Computed values

compound  symmetry  system  theory  remark  result  measured
GaAlPBi  P3m1  on the lattice of GaAlPSb  DFT (r2SCAN)  doubtful: the gap is so narrow that the bands may be crossed or inverted  calculated lowest direct bandgap 0.081 eV  -
tetragonal LaNiRuGe2  I-4m2  -  MACE-MPA-0 (machine-learned potential)  -  lowest zone-center optical phonon frequency (negative if imaginary) 78.22 cm⁻¹  -
hexagonal Pd2Cu3In3  P-62m  at the lattice parameters of Pd2Au3In3  DFT (r2SCAN)  -  D(E) averaged from about 0.2 eV below to about 0.2 eV above E_F 0.220 states/eV per atom  -
monoclinic SnHfV2S8  P2/m  -  r²SCAN+D3(BJ)  -  lowest zone-center optical phonon frequency (negative if imaginary) -135.8 cm⁻¹  -
orthorhombic LaAgSi2  Cmcm  -  DFT (r2SCAN)  -  lowest zone-center optical phonon frequency (negative if imaginary) 82.39 cm⁻¹  -
rhombohedral Cd2Zn5S5Te2  R3m  -  DFT (PBEsol)  -  lowest zone-center optical phonon frequency (negative if imaginary) 25.58 cm⁻¹  -
tetragonal Ti2Ru3Al  P4/mmm  +3.6% biaxial strain parallel to (001), zero out-of-plane strain  hybrid DFT (HSE06)  doubtful  D(E) averaged from about 0.2 eV below to about 0.2 eV above E_F 0.346 states/eV per atom  -
tetragonal CdMg4O5  I-4m2  strained +2.25% in shear between [001] and [100]  r²SCAN+D4  -  calculated bandgap 2.36 eV  -
MgPb2Sn2Te5  Imm2  -  SevenNet-l3i5 (machine-learned potential)  without LO-TO splitting  highest phonon wavenumber at q = 0 (without LO–TO splitting) 175 cm⁻¹  -
cubic Pt4Al3GaGe4  P-43m  -  DFT (r2SCAN)  -  E_form -0.63 eV/atom  -
tetragonal RbIn2ClBr2  I4/mmm  -  hybrid DFT (HSE06)  -  lowest zone-center optical phonon frequency (negative if imaginary) 18.76 cm⁻¹  -
hexagonal MgLuZn  P-62m  -  rev-vdW-DF2  -  mean atomic volume 21.4 A^3/atom  -
orthorhombic HfV2AlIn3  Fmm2  -  DFT (r2SCAN)  -  ρ_calc 8.468 g/cm³; avg. NN distance r_NN 2.717 Å; a 5.400 Å; b 9.648 Å; unit-cell parameter c 9.812 Å; In–neighbour distance averaged over the 9 closest atoms 2.849 Å  -
monoclinic Ba3Sc2ZrS7O2  C2/m  -  MS-PBEl  -  D(E) averaged from about 0.4 eV below to about 0.4 eV above E_F 0.478 states/eV per atom  -
kesterite Ag2ZnSnS4  -  at 4 GPa  DFT (PBEsol)  without LO-TO splitting  highest phonon wavenumber at q = 0 (without LO–TO splitting) 357 cm⁻¹  -
Sc4O2SbTe  P-6m2  -  WC  -  D(E) averaged from about 0.2 eV below to about 0.2 eV above E_F 0.438 states/eV per atom  -
Ca2TaO4  I4/mmm  at 2 GPa  hybrid DFT (HSE06)  -  lowest zone-center optical phonon frequency (negative if imaginary) -46.62 cm⁻¹  -
monoclinic RbHS  P21/m  biaxially strained by -1.5% in the (010) plane  r²SCAN+D3(BJ)-ATM  -  mean atomic volume 25.4 A^3/atom  -
TiInSn  Cmcm  -  HSE12s  -  calculated bandgap 0.00 eV  -
Sr2SH2  P-3m1  -  DFT (PBEsol)  -  E_form -1.22 eV/atom  -
orthorhombic Rb2K2Au4SeS3  Imm2  -  DFT-LDA  -  reciprocal of the direction-averaged inverse hole effective mass 0.821 m₀  -
orthorhombic Sc2S2Te  Immm  -  DFT (PBEsol)  -  incompressibility 53 GPa  -
rhombohedral BaTiO3  R3m  biaxially strained by +1.6% in the (0001) plane  r²SCANh  -  calculated lowest direct bandgap 4.255 eV  unstrained BaTiO3 (tetragonal, P4mm): smallest direct gap 3.05 eV (single crystal, 298 K, from k^2 extrapolation, optical absorption edge)
trigonal RbLiZrF6  P312  -  DFT (r2SCAN)  -  lowest zone-center optical phonon frequency (negative if imaginary) 64.46 cm⁻¹; one-third of the trace of the high-frequency dielectric tensor 1.949; direction-averaged n(0) 1.396; double refraction (n_e − n_o) -0.019  -
LaAg2GeSi  I4mm  +2.4% biaxial strain in the (001) plane  hybrid DFT (HSE06)  -  lowest zone-center optical phonon frequency (negative if imaginary) 72.59 cm⁻¹  -
orthorhombic Ba2SrCaS4  Cmmm  -  DFT (r2SCAN)  -  mean atomic volume 29.6 A^3/atom  -
wurtzite MgTe  -  uniaxial strain ε = -2% along [11-20]  LAK  -  energy difference ΔE with respect to the unstrained lattice 1.830 meV per atom; uniaxial tensile stress (negative in compression) -0.849 GPa  -
Cu2CaGeTe4  I-42m  -  DFT (r2SCAN)  without LO-TO splitting  highest phonon wavenumber at q = 0 (without LO–TO splitting) 223 cm⁻¹  -
cubic NaLaRuH6  F-43m  -  PET-OMAD-S (machine-learned potential)  -  lowest zone-center optical phonon frequency (negative if imaginary) 129.9 cm⁻¹  -
monoclinic Sn5GeSi4C2  Cm  biaxially strained by -1% in the (001) plane  DFT (PBEsol)  without LO-TO splitting  highest phonon wavenumber at q = 0 (without LO–TO splitting) 792 cm⁻¹  -
cubic Zr2NiAg  Fm-3m  -  DFT (PBEsol)  -  c44 23.39 GPa; Poisson's ratio (Voigt–Reuss–Hill average) 0.463  -
rhombohedral Ti3Mg2  R-3m  -  DFT (PBEsol)  -  D(E) averaged from about 0.2 eV below to about 0.2 eV above E_F 1.286 states/eV per atom; spin polarisation in the vicinity of the Fermi level -1.43 %; largest local spin magnetic moment μ_spin 0.765 μB  -